Calculated properties

[r2SCAN] K2BaMo2O8 in R-3m, -2% uniaxial strain along [1-100]: cell length a = 5.923 angstrom, c-axis lattice parameter = 21.49 angstrom, D_calc = 4.027 g/cm3, avg. NN distance r_NN = 1.985 angstrom, d_min(K–first shell) = 2.696 angstrom, longest center-to-vertex distance in the K coordination polyhedron = 3.134 angstrom
[r2SCAN] rhombohedral Ta4W in R-3m, under uniaxial strain of -3% in the [11-20] direction: cell length a = 4.641 angstrom, c-axis lattice parameter = 14.33 angstrom, D_calc = 17.31 g/cm3, avg. NN distance r_NN = 2.763 angstrom, d_min(Ta–first shell) = 2.745 angstrom, longest center-to-vertex distance in the Ta coordination polyhedron = 3.301 angstrom
[r2SCAN] Ti2TaNbCu8 in C2/m, -1% biaxial strain in the (010) plane: cell length a = 8.400 angstrom, b-axis length = 5.118 angstrom, c-axis lattice parameter = 8.398 angstrom, D_calc = 9.325 g/cm3, avg. NN distance r_NN = 2.467 angstrom, d_min(Ta–first shell) = 2.559 angstrom
[r²SCAN+D3(BJ)] trigonal TaMoS3Te in P3m1, (0001) plane strained biaxially by +1%: cell length a = 3.353 angstrom, c-axis lattice parameter = 12.74 angstrom, D_calc = 6.702 g/cm3, avg. NN distance r_NN = 2.499 angstrom, d_min(S–first shell) = 2.435 angstrom, longest center-to-vertex distance in the S coordination polyhedron = 2.449 angstrom
[HSE06+D3] Cl3F in Cmc21: cell length a = 7.125 angstrom, b-axis length = 8.473 angstrom, c-axis lattice parameter = 7.585 angstrom, D_calc = 1.818 g/cm3, avg. NN distance r_NN = 1.808 angstrom
[r²SCAN+rVV10] trigonal Ti2Mo2Se5Te3 in P3m1, (0001) plane strained biaxially by +2%: cell length a = 3.548 angstrom, c-axis lattice parameter = 26.50 angstrom, D_calc = 6.124 g/cm3, avg. NN distance r_NN = 2.613 angstrom, d_min(Mo–first shell) = 2.573 angstrom, longest center-to-vertex distance in the Mo coordination polyhedron = 2.734 angstrom
[r2SCAN] rhombohedral CaHgBr2 in R-3m: cell length a = 4.202 angstrom, c-axis lattice parameter = 32.96 angstrom, D_calc = 3.960 g/cm3, avg. NN distance r_NN = 3.150 angstrom
[r2SCAN] Pb2Fe2OS2F2 in I4/mmm, -3% biaxial strain in the (001) plane: cell length a = 3.873 angstrom, c-axis lattice parameter = 19.26 angstrom, D_calc = 7.407 g/cm3, avg. NN distance r_NN = 2.335 angstrom, d_min(O–first shell) = 1.936 angstrom, longest center-to-vertex distance in the O coordination polyhedron = 1.936 angstrom
[r²SCAN+D3(BJ)] trigonal Pt2Se3Te in P3m1, at 2 GPa: cell length a = 3.815 angstrom, c-axis lattice parameter = 9.873 angstrom, D_calc = 10.07 g/cm3, avg. NN distance r_NN = 2.551 angstrom, d_min(Se–first shell) = 2.526 angstrom, longest center-to-vertex distance in the Se coordination polyhedron = 2.553 angstrom
[r2SCAN] cubic CsK3AuCl3 in Pm-3m, (111) plane strained biaxially by +3%: cell length a = 6.682 angstrom, D_calc = 3.090 g/cm3, avg. NN distance r_NN = 3.341 angstrom, d_min(Cl–first shell) = 3.341 angstrom, longest center-to-vertex distance in the Cl coordination polyhedron = 3.341 angstrom, out-of-plane strain ε_⊥ for the (111) orientation = -3.717 %
[rVV10] Sn2TiTe6 in C2/m: cell length a = 14.77 angstrom, b-axis length = 4.070 angstrom, c-axis lattice parameter = 9.586 angstrom, D_calc = 6.100 g/cm3, avg. NN distance r_NN = 2.904 angstrom, conventional unit-cell parameter β = 96.87 °
[r2SCAN] trigonal CaAl2C2 in P-3m1: cell length a = 3.461 angstrom, c-axis lattice parameter = 6.256 angstrom, D_calc = 3.021 g/cm3, avg. NN distance r_NN = 2.182 angstrom, mean separation ⟨d⟩ between calcium and its 12 closest neighbors = 2.868 angstrom
[r2SCAN] monoclinic MgCd2HgS4 in Pm, under uniaxial strain of -1.2% in the [001] direction: cell length a = 6.742 angstrom, b-axis length = 4.166 angstrom, c-axis lattice parameter = 7.051 angstrom, D_calc = 4.846 g/cm3, avg. NN distance r_NN = 2.496 angstrom, d_min(Mg–first shell) = 2.451 angstrom
[r2SCAN] tetragonal ZnAlBO4 in I-4, at 8 GPa: cell length a = 4.442 angstrom, c-axis lattice parameter = 6.843 angstrom, D_calc = 4.111 g/cm3, avg. NN distance r_NN = 1.573 angstrom, d_min(B–first shell) = 1.463 angstrom, longest center-to-vertex distance in the B coordination polyhedron = 1.463 angstrom
[r2SCAN] rhombohedral RbBa2O6At in R-3: cell length a = 6.538 angstrom, c-axis lattice parameter = 14.96 angstrom, D_calc = 5.993 g/cm3, avg. NN distance r_NN = 2.204 angstrom
[r2SCAN] trigonal GeSi5C5Sn in P3m1, at 10 GPa: cell length a = 3.181 angstrom, c-axis lattice parameter = 16.36 angstrom, D_calc = 4.537 g/cm3, avg. NN distance r_NN = 1.912 angstrom, d_min(C–first shell) = 1.808 angstrom, longest center-to-vertex distance in the C coordination polyhedron = 2.158 angstrom
[HSE06] monoclinic Li2Mg2InGaO6 in C2: cell length a = 5.146 angstrom, b-axis length = 9.068 angstrom, c-axis lattice parameter = 5.133 angstrom, D_calc = 4.999 g/cm3, avg. NN distance r_NN = 2.046 angstrom, conventional unit-cell parameter β = 107.9 °
[r2SCAN] BaPt3 in R-3m: cell length a = 4.575 angstrom, c-axis lattice parameter = 16.30 angstrom, D_calc = 12.18 g/cm3, avg. NN distance r_NN = 2.733 angstrom
[r²SCAN+D3(BJ)] trigonal Hf2NbSe2Te4 in P3m1, under uniaxial strain of +0.5% in the [11-20] direction: cell length a = 3.793 angstrom, c-axis lattice parameter = 19.85 angstrom, D_calc = 7.486 g/cm3, avg. NN distance r_NN = 2.780 angstrom, d_min(Se–first shell) = 2.676 angstrom, longest center-to-vertex distance in the Se coordination polyhedron = 2.681 angstrom
[HSE06] ScBiS3 in R3c, -1.6% uniaxial strain along [1-100]: cell length a = 6.757 angstrom, c-axis lattice parameter = 17.89 angstrom, D_calc = 4.877 g/cm3, avg. NN distance r_NN = 2.584 angstrom, d_min(Sc–first shell) = 2.542 angstrom, longest center-to-vertex distance in the Sc coordination polyhedron = 2.635 angstrom
[r2SCAN] tetragonal BaPt2Zn2 in I4/mmm, at 2 GPa: cell length a = 4.326 angstrom, c-axis lattice parameter = 10.93 angstrom, D_calc = 10.69 g/cm3, avg. NN distance r_NN = 2.722 angstrom, d_min(Pt–first shell) = 2.567 angstrom, longest center-to-vertex distance in the Pt coordination polyhedron = 2.701 angstrom
[r2SCAN] orthorhombic Ga2Al2N3P in Cmm2, (001) plane strained biaxially by +1.5%: cell length a = 6.711 angstrom, b-axis length = 6.805 angstrom, c-axis lattice parameter = 4.608 angstrom, D_calc = 4.204 g/cm3, avg. NN distance r_NN = 2.003 angstrom, d_min(P–first shell) = 2.204 angstrom
[r²SCAN+D3(BJ)] orthorhombic Ta6Te3S in Amm2, under uniaxial strain of -3% in the [010] direction: cell length a = 4.851 angstrom, b-axis length = 4.681 angstrom, c-axis lattice parameter = 18.63 angstrom, D_calc = 11.78 g/cm3, avg. NN distance r_NN = 2.712 angstrom, d_min(S–first shell) = 2.530 angstrom
[r2SCAN] rhombohedral MgY2SiO6 in R-3: cell length a = 5.306 angstrom, c-axis lattice parameter = 12.61 angstrom, D_calc = 5.283 g/cm3, avg. NN distance r_NN = 1.901 angstrom